With DFT (LDA), we obtain for Ga2NP [Cm] a calculated band gap of 0.00 eV.
With MS0, we obtain for Ba2GaSnP [P21/m] a calculated band gap of 0.00 eV.
Calculations on Ta3Si5Ge [C2] with DFT (LDA) yield a density of states within about 0.2 eV of the Fermi level of 0.369 states/eV per atom.
With DFT (LDA), we obtain for NiCu6Al7 [P2/m] (remark: doubtful: it includes the strain energy of another functional's geometry) a formation energy of -0.26 eV per atom.
With DFT-PBEsol, we obtain for Cs2NiRhS4 [P2/c] (-2% uniaxial strain along [010]) a density of states within about 0.4 eV of the Fermi level of 0.414 states/eV per atom, a spin polarisation near the Fermi level of 42.43 %, a largest spin moment on one atom of 0.587 μB, an energy relative to the unstrained cell of 2.612 meV/atom and a uniaxial stress, positive in tension of -1.894 GPa.
Calculations on C6H6IP [P21/m] with r2SCAN-L yield a mean electron effective mass of 1.53 electron masses.
With SevenNet-l3i5 (machine-learned potential), we obtain for CoPt2Pd2 [I4/mmm] a bulk modulus of 211 GPa.
With PET-OMat-S (machine-learned potential), we obtain for W2Mo2CrC5 [Amm2] (-4.5% biaxial strain in the (001) plane, other dimensions held) an energy relative to the unstrained cell of 132.1 meV/atom and a mean in-plane stress, positive in tension of -51.93 GPa.
Calculations on Gd2NiAl4Si2 [I4/mmm] with DFT-PBEsol yield a net magnetic moment of 1.56 μB per atom.
With r2SCAN+D3(BJ), we obtain for WSSe [Pm] (+2.25% uniaxial strain along [001]) a volume of 19.7 Å³ per atom.
With PBEsol+D3, we obtain for C4H6N4O3Se2 [P-1] (-0.8% biaxial strain in the (100) plane) a calculated band gap of 3.18 eV.
Calculations on CoPdNi4 [C2/m] (+1.5% uniaxial strain along [100]) with DFT-PBEsol yield a volume of 11.2 Å³ per atom.
Calculations on Mg3BN3 [P4/mmm] with DFT (r2SCAN) yield a mean electron effective mass of 0.30 electron masses.
Calculations on SrNiS2O [Cmcm] with HISS+SOC (remark: doubtful: it relaxed to a cell whose proportions differ from the given one's by over 8%) yield a volume of 17.8 Å³ per atom.
Calculations on Cd3Sn2Se2Te3 [C2/m] (+0.75% biaxial strain in the (001) plane) with DFT (r2SCAN) yield a density of states within about 0.2 eV of the Fermi level of 0.072 states/eV per atom, an energy relative to the unstrained cell of 0.737 meV/atom and a mean in-plane stress, positive in tension of 0.561 GPa.
With hybrid DFT (HSE06), we obtain for Pt4GeTe5 [R-3m] a calculated band gap of 0.00 eV.